Simulation summary

| crystal | system | functional | remark | molecular E$_{ads}$, negative for exothermic adsorption [eV] |
|---|---|---|---|---|
| TiN(111) slab with F adatoms filling all the positions that would continue the N sublattice | bis(ethylcyclopentadienyl)ruthenium adsorbed, 0.93 nm² cell | optB88-vdW//r2SCAN+rVV10 | not checked against measurements | -0.99 |
| bare W(110) | tetrakis(dimethylamido)molybdenum adsorbed on a full inhibitor layer of butanethiol (bound by BuSH → C4H9S* + ½ H2; 6.1 per nm²), 1.48 nm² cell | r2SCAN+rVV10 | not checked against measurements | -0.46 |
| amorphous SiO2 with 4.1 F per nm² | bis(cyclopentadienyl)ruthenium adsorbed, 1.45 nm² cell | rev-vdW-DF2//r2SCAN+rVV10 | not checked against measurements; one patch of a glass that a learned potential made; the slab has a lower form | -0.53 |
| clean (10$\bar{1}$0) facet of Ru | tetrakis(dimethylamido)hafnium adsorbed on a full inhibitor layer of aniline (bound by aniline → C6H6N* + ½ H2; 3.3 per nm²), 0.92 nm² cell | optB88-vdW//r2SCAN+rVV10 | not checked against measurements; crowded by its periodic images; its electronic state is in doubt; r2SCAN+rVV10's magnetism here may be an artefact | -1.23 |